Calculated properties

Within PET-OMAD-S (machine-learned potential), La2Au6SnSiAl2 (C2/m, No. 12) (remark: doubtful: the cell and its end members may not have kept one structure) is found to have an excess enthalpy over a mechanical mixture of P2/m LaAu3SiAl and P2/m LaAu3SnAl of 13.78 meV/atom.